When a two-atom system of uncharged Co and Nb in free space (pair energy minus the sum of the isolated-atom energies, lowest state found) is calculated with scalar-relativistic ωB97M-V (remark: not checked against measurements), the interaction potential at an internuclear distance of 2 Å is -0.920 eV.

We ran r²SCAN on an added Pd atom in a-W₂N (geometry-optimized from the largest cavities, site average) (remark: a learned potential made the glass) and found that its atoms-in-molecules (AIM) charge on Pd at the saddle of the easiest diffusion jump is -0.25 e, its atoms-in-molecules (AIM) volume of Pd at the saddle of the easiest diffusion jump is 16.7 Å3, its μ(Pd) at the saddle point, lowest-barrier hop is 0.0 Bohr magnetons and its nearest-neighbor distance of Pd at the saddle point of the lowest-barrier hop is 2.25 Å.

We ran RPBE ΔSCF on r²SCAN+rVV10 geometries on a Cl atom (bonded to 3 Mo of the surface) of reacted BCl3 (split into BCl2 (on Mo and O) and Cl (on Mo)) on O(2×1)/Mo(110) with threefold-hollow adsorption at θ_O = 0.5 (at a coverage of 0.89/nm²) (remark: not checked against measurements; other products may be lower) and found that its chemical shift of the chlorine 2p3/2 binding energy relative to chlorine bonded to boron in BCl₃ vapour, corrected by adding the work function of the adsorbate-free surface is -2.90 eV.

We ran PBEsol on rescaled r²SCAN geometries on a free-standing 1.1 nm thick (100) film of copper dialuminide (space group I4/mcm, no. 140) (11 atomic planes thick, aluminum outermost on each side, initially 1.09 Å from the aluminum plane beneath, conduction along [001] at 300 K) (remark: not checked against measurements) and found that its ballistic Landauer conductance per unit width at μ − EF = -0.2 eV is 15.4 G₀/nm, its ballistic Landauer conductance per unit width at μ − EF = -0.1 eV is 15.5 G₀/nm, its ballistic Landauer conductance per unit width at μ − EF = +0.1 eV is 14.6 G₀/nm and its ballistic Landauer conductance per unit width at μ − EF = +0.2 eV is 14.5 G₀/nm.

We ran DD-PBE0 on interstitial Cl in amorphous InGaZnO4 (cooled at 270 K/ps) (at a site where it rests at charge -1 as a chloride ion, with Cl bonded to Zn at 2.47 Å, Zn at 2.52 Å, Ga at 2.53 Å, Fermi level at the conduction band minimum, against ½Cl2) (remark: a learned potential made the glass; not checked against measurements; one site in one model) and found that its formation energy at charge -1 is -0.95 eV.

We ran LAK on r²SCAN geometries on an O atom (bonded to 3 In; 2.88 Å from the defect) at interstitial H (charge -1; as H on metal; nearest metals Zn at 1.7 Å, In at 1.9 Å, Zn at 3.2 Å, Ga at 3.3 Å and Ga at 3.3 Å) in amorphous indium gallium zinc oxide with an atomic ratio of In:Ga:Zn = 1:1:2 (remark: such values missed their lab check; a learned potential made the glass; usually not the lowest form at this charge) and found that its C_Q(¹⁷O) is 5.69 MHz.

When an ordered alloy with Sc on 1 of 2 Ga sites in gallium nitride (space group P6₃mc, no. 186) (wurtzite, charge-neutral GaScN₂ supercell, space group P3m1, Sc occupying entire (0001) planes, uniaxial tension along [0001], other stress components relaxed) is calculated with r²SCAN, the true stress σ at a tensile strain of 1% is 1.49 GPa, the true stress σ at a tensile strain of 2.5% is 3.87 GPa, the true stress σ at a tensile strain of 5% is 8.43 GPa, the true stress σ at a tensile strain of 7.5% is 13.3 GPa, the true stress σ at a tensile strain of 10% is 18.1 GPa and the true stress σ at a tensile strain of 12.5% is 22.4 GPa.

When a two-atom system of uncharged He and F in free space (lowest-lying electronic state obtained) is calculated with scalar-relativistic r²SCAN, the highest occupied orbital eigenvalue εH at 2 Å is -10.69 eV and the highest occupied orbital eigenvalue εH at 2.2 Å is -10.73 eV.

When CH₃C(C)CHCCH₂ adsorbed on the Ru (0001) facet is calculated with rev-vdW-DF2, the net adsorbate charge (Bader partitioning of the electron density) is -0.90 e, the adsorbate-induced work function change, one adsorbate per 1.02 nm² is -0.66 eV and the ω_max of the adsorbate (harmonic) is 3025 1/cm.

When an N atom (in NH2; bonded to 2 H, and to 2 Ir of the surface; one of 2 alike) of the adsorbed product of the step N2H4 → NH2* + NH2* (N2H4 dissociates at its N-N bond) on clean (111) surface of iridium (at a coverage of 0.98/nm²) is calculated with r²SCAN+rVV10 (remark: the product may have lower forms), the d_N-H is 1.02 Å, the shortest N(adsorbate)–Ir(surface) bond length is 2.06 Å, the d_max(N–Ir) to the surface is 2.10 Å and the Δz above the uppermost heavy atom of the adsorbate-free surface is 1.8 Å.

We ran PBEsol on the band of the Hf-Cl stretch of Cl bonded to Hf (one mode per cell) at the reacting site after the step Hf-O-H* + HfCl4 → Hf-O-HfCl3* + HCl (earlier: HfCl4 binds at O-H and loses Cl as HCl, then H2O replaces the grafted group's Cl with OH, releasing HCl (three times)) on α-cristobalite SiO₂(101) with a single-silanol density of 4.9 nm⁻² (A_cell = 1.6 nm²) (remark: not checked against measurements; the product may have lower forms; less sure, as it couples to atoms that were held) and found that its IR intensity per cell from the dynamic dipole normal to the surface is 0.4 km/mol.

When the ion-pair process e⁻ + Pt(CO)₃(PH₃) → [Pt(CO)₃]⁻ + [PH₃]⁺ + e⁻ (gas phase) is calculated with B2GP-PLYP-D3(BJ)//ωB97X-D3(BJ) (remark: not checked against measurements), the thermochemical threshold at 0 K is 9.18 eV.